Ni (Fm-3m) was studied in GGA-PBEsol (remark: not checked against measurements), where its bulk ballistic conductance per area at 300 K (along [011]) equals 1.90 ×10¹⁵ S/m².
hafnium(III) nitride (Fm3̄m) was studied in RPBE on rescaled r2SCAN geometries (remark: not checked against measurements), where its bulk ballistic conductance per area at 300 K (along [011]) equals 1.13 ×10¹⁵ S/m².
tantalum(IV) carbide (Fm3̄m) was studied in RPBE on rescaled r2SCAN geometries (remark: not checked against measurements), where its bulk ballistic conductance per area at 300 K (along [1-10]) equals 1.06 ×10¹⁵ S/m².